Computed values

| compound | space group | functional | theoretical density [g/cm³] | signed distance to the hull of all other phases (positive above) [meV/atom] | E_coh [eV per atom] | density of states at the Fermi energy [per eV per atom] |
|---|---|---|---|---|---|---|
| Li2 Mg1 Pb1 | F-43m, cubic | r2SCAN | 5.03 | -36 | 2.26 | 0.08 |